We ran r2SCAN + dilute-defect thermodynamics on Ni on Al's site in Al3Ni (Pnma) (the 8d Al site) (remark: not checked against measurements) and found that its effective E_f of the defect in stoichiometric material at low T is 1.12 eV.
We ran r2SCAN+rVV10 on a 5-layer stack of BN in Ab Bc Ca Ac Ca stacking (sites lettered from the bottom, anions in capitals) (remark: not checked against measurements) and found that its vacuum-aligned CBM at M (top-side vacuum reference) is -1.245 eV, its layer-resolved CBM weight (layer 1, numbered bottom to top) is 3 %, its layer-resolved CBM weight (layer 2, numbered bottom to top) is 15 %, its layer-resolved CBM weight (layer 3, numbered bottom to top) is 36 %, its layer-resolved CBM weight (layer 4, numbered bottom to top) is 37 % and its layer-resolved CBM weight (layer 5, numbered bottom to top) is 10 %.